At the r²SCAN on HSE06 geometries level, a W-on-Hf substitution (W<sub>Hf</sub>) in monoclinic HfO<sub>2</sub> (space group No. 14) (charge -1, spin 3/2, about C1 symmetry, nucleus: O with 2 Hf at 2.03 to 2.11 Å and 1 W at 2.11 Å, 2.11 Å from the atom with the most spin) shows an eQV_zz/h at the ¹⁷O nucleus of -2.06 MHz and a net unpaired spin inside the atomic Voronoi polyhedron of 0.087 electrons. At the r²SCAN on HSE06 geometries level, the C-vacancy pair (C<sub>Si</sub>–V<sub>O</sub>) in alpha-quartz SiO<sub>2</sub> (space group No. 154) (charge -1, spin 1/2, about C1 symmetry, nucleus: O with 2 Si at 1.60 to 1.62 Å, 2.81 Å from the atom with the most spin) shows an eQV_zz/h at the ¹⁷O nucleus of -4.77 MHz and a net unpaired spin inside the atomic Voronoi polyhedron of 0.021 electrons.